- rhombohedral PdCoOSe [R3m]: PBE DOS near E$_F$ (about ±0.2 eV) 0.707 states/eV per atom, mean Fermi velocity ⟨v$_F$⟩ 1.932 10⁵ m/s
- cubic CaLaCo$_2$O$_6$ [Fm$\bar{3}$m]: PBE DOS near E$_F$ (about ±0.2 eV) 0.861 states/eV per atom, degree of spin polarisation around E$_F$ -82.37 %, largest atomic spin magnetic moment 1.588 μ_B
- ZrTe2 [P-3m1], at 4 GPa: LDA DOS near E$_F$ (about ±0.2 eV) 0.364 states/eV per atom, mean Fermi velocity ⟨v$_F$⟩ 5.932 10⁵ m/s
- Zr2Ti3N5 [R-3m]: PBEsol DOS near E$_F$ (about ±0.2 eV) 0.391 states/eV per atom
- trigonal Ti$_2$HfCN$_2$ [P3m1]: WC DOS near E$_F$ (about ±0.2 eV) 0.371 states/eV per atom
- hcp Hf [P6$_3$/mmc]: LDA DOS near E$_F$ (about ±0.2 eV) 0.792 states/eV per atom
- orthorhombic HfZr [Cmmm]: LDA (VWN) DOS near E$_F$ (about ±0.2 eV) 1.659 states/eV per atom
- hexagonal CrP [P6$_3$/mmc]: PBEsol DOS near E$_F$ (about ±0.2 eV) 0.844 states/eV per atom, mean Fermi velocity ⟨v$_F$⟩ 2.054 10⁵ m/s, degree of spin polarisation around E$_F$ 42.41 %, largest atomic spin magnetic moment 1.130 μ_B, total-energy difference E − E_Pnma 578.1 meV atom⁻¹